Simulation summary

- Al2Ca (Fd-3m), interstitial Al, Al-Al dumbbell on Al's site, lowest such form found: PBEsol + dilute-defect thermodynamics with r2SCAN vibrations (remark: not checked against measurements) log10 of the equilibrium defect site fraction (per lattice site) at 400 °C, on-stoichiometry -18.7, log10 of the equilibrium defect concentration per lattice site at 400 °C with 0.2 at.% excess Al -16.6, log10 of the equilibrium defect concentration per lattice site at 400 °C with 0.2 at.% excess Ca -21.1